Calculated properties

When P-site Sb (Sb_P) in ordered Ga0.25Al0.75P [No. 215] (alloy with an ordered atomic arrangement) is calculated with hybrid DFT (HSE06), the only stable charge is 0.00 e. When La-site Er (Er_La) in rhombohedral AlLaO3 is calculated with r2SCAN with HSE06 band edges (remark: a further charge may be stable), the only stable charge is 0.00 e. We ran r2SCAN+rVV10 with HSE06 band edges on Te on S's site in Ge4SeS3 [P-1] (an ordered alloy, on the 2i site with 3 Ge neighbours at a mean 2.43 Å) and found that its only stable charge is 0.00 e. When Pb-site Cd (Cd_Pb) in tetragonal perovskite O3PbTi is calculated with r2SCAN with HSE06 band edges, the only stable charge is 0.00 e. When Cd-site Ca (Ca_Cd) in ordered Mg0.75Cd0.25Te [No. 215] (alloy with an ordered atomic arrangement) is calculated with r2SCAN+rVV10 with HSE06 band edges, the only stable charge is 0.00 e. We ran r2SCAN+rVV10 with HSE06 band edges on Te-site S (S_Te) in BiSbTe3 [No. 10] (ordered alloy, 2n site, 1 Sb + 2 Bi nearest neighbours at a mean 3.04 Å) (remark: this method missed its lab check) and found that its only stable charge is 0.00 e.